DFT (r2SCAN) gives Sr(AsF₆)₂ (#122) (remark: without LO-TO splitting) a highest optical phonon frequency at Γ of 752 cm⁻¹.
DFT (r2SCAN) gives Ag₃SbS₄ (#121) (remark: signs depend on the cell's orientation) a piezoelectric charge constant (d14) of -28.1 pC/N and a piezoelectric charge constant (d36) of -12.8 pC/N.
DFT (r2SCAN) gives RbAlF4 (Pmmn) a u_rms(Rb) along a at 298 K of 0.115 Å, a u_rms(Rb) along b at 298 K of 0.114 Å, a square root of the c-axis mean-square displacement (MSD) of Rb at 298 K of 0.151 Å, a u_rms(Al) along a at 298 K of 0.072 Å, a u_rms(Al) along b at 298 K of 0.071 Å and a square root of the c-axis mean-square displacement (MSD) of Al at 298 K of 0.083 Å.
r2SCAN+U+rVV10 and r2SCAN+U predicts that O3-NiO₂ has an electron Fröhlich parameter α_e of 0.281, an electron polaron binding energy of 24 meV, an electron-polaron mass m_pol of 0.95 m₀, a hole Fröhlich parameter α_h of 0.544, a stabilisation energy of the hole polaron of 46 meV and a polaron mass for holes of 3.3 m₀.